Computed values

formula; space group; functional; result
tetragonal Sr2MgAu4Ge3; P-4m2; DFT-r2SCAN; "mean Bader basin volume (Sr) 19.0 Å³; mean Bader basin volume (Mg) 6.8 Å³; mean Bader basin volume (Au) 28.0 Å³; mean Bader basin volume (Ge) 20.2 Å³"
MgGaSn2; P4/mmm; DFT-r2SCAN; "reflectance (450 nm) 82 %; reflectance (550 nm) 84 %; reflectance (633 nm) 85 %; reflectance (650 nm) 84 %"
monoclinic Ba2Cr2Ti4O13; C2/m; r²SCAN+U; "electron density of states mass 9.2 m_e; effective density of conduction states at 300 K 7e+20 per cm³; distance to the next conduction band of its spin 0.34 eV; hole mass 21 m_e; hole density of states mass 17 m_e; effective density of valence states at 300 K 1.7e+21 per cm³"
cubic double perovskite Ba2YIrO6; -; DFT-r2SCAN; "mean Bader basin volume (Ba) 22.5 Å³; mean Bader basin volume (Y) 11.7 Å³; mean Bader basin volume (Ir) 11.0 Å³; mean Bader basin volume (O) 13.0 Å³"
orthorhombic Sc2ZrAl3; Imma; DFT-r2SCAN; "states at the Fermi level per eV per atom of its element (Sc 3d) 0.90; states at the Fermi level per eV per atom of its element (Zr 4d) 0.94; states at the Fermi level per eV per atom of its element (Al 3p) 0.25"
hexagonal MgAgGa; P-62m; DFT-r2SCAN; "electrons per atom (filled shells, Ag 4d) 9.8; band centre from the Fermi level (filled shells, Ag 4d) -5.71 eV; electrons per atom (filled shells, Ga 4s) 1.5; band centre from the Fermi level (filled shells, Ga 4s) -6.35 eV; electrons per atom (filled shells, Ga 4p) 2.9; band centre from the Fermi level (filled shells, Ga 4p) -3.15 eV"
monoclinic AgVBr4; C2/c; r²SCAN+U+rVV10; net moment 0.33 μB per atom
triclinic Yb2(C2O4)(HPO3)2·4H2O; P-1; DFT-r2SCAN; "mean Bader basin volume (Yb) 11.9 Å³; mean Bader basin volume (H) 3.4 Å³; mean Bader basin volume (C) 4.6 Å³; mean Bader basin volume (P) 3.7 Å³; mean Bader basin volume (O) 16.0 Å³"
orthorhombic HfTiO4; Cmmm; DFT-r2SCAN; "mean Bader basin volume (Hf) 9.8 Å³; mean Bader basin volume (Ti) 7.0 Å³; mean Bader basin volume (O) 13.0 Å³"
HoBCO (Ba2HoCu3O7); -; DFT-r2SCAN; "elastic constant (C44) 58.3 GPa; elastic constant (C55) 47.6 GPa; elastic constant (C66) 98.9 GPa"
orthorhombic PtAu5; Cmmm; DFT-r2SCAN; volume 17.3 Å³ per atom
SrCuMn2Se4; Cmcm; DFT-r2SCAN; "nearest neighbours (Cu–Se) 2.36 Å; nearest neighbours (Mn–Se) 2.67 Å; nearest neighbours (Sr–Se) 3.04 Å"